Simulation summary

formula, symmetry, theory, remark, result
InGa6Sb3As4, R3m, WC, doubtful: it includes the strain energy of another functional's geometry, enthalpy of formation -0.17 eV atom⁻¹
BiI2, C2/m, rev-vdW-DF2, -, VRH shear modulus G 6.48 GPa; Young's modulus (Voigt–Reuss–Hill average) 16.68 GPa; ν_VRH 0.286